| Formula | Space group | System | measured | Functional | Remark | Calculated energy band gap [eV] |
|---|---|---|---|---|---|---|
| CsRbHfF₄Br₂ | P2/m, monoclinic | m/n superlattice, m = 2, n = 2 | - | HSE06 | doubtful: it relaxed to a cell whose proportions differ from the given one's by over 8% | 6.08 |
| hexagonal titanium diboride | - | - | band gap 0 eV (a metal, no gap) | PBEsol+DMFT | - | 0.00 |
| VSe₂ (vanadium(IV) selenide) | P-3m1, trigonal | - | - | vdW-DF-cx | not the ground state; doubtful | 0.00 |
| ZrSeHI | - | two-dimensional structure, bilayer, parallel stacking, Se over H | - | HSE06+D3 | - | 0.90 |